CH3CCH adsorbed on Cu(111) was studied in rev-vdW-DF2, where its zero-point energy change on adsorption equals 0.03 eV, its net Bader charge on the adsorbate equals -0.60 e, its work function change on adsorption (one adsorbate per 0.9 nm²) equals -0.57 eV and its highest harmonic wavenumber of the adsorbate equals 3002 cm-1.

A boron-vacancy complex (Va_Ge–B_Ge) in alpha-germanium (at the measured lattice, charge 0, spin 1/2, about Cs symmetry, nucleus: Ge with 4 Ge at 2.45 to 2.47 Å, 2.47 Å from the atom with the most spin, mean of 2 alike) was studied in PBEsol on HSE06 geometries (remark: sensitive to the k-mesh; the isotropic part lacks core polarization), where its isotropic ⁷³Ge hyperfine coupling a equals -7.17 MHz and its axial ⁷³Ge hyperfine coupling b (A∥ = a + 2b) equals -1.77 MHz.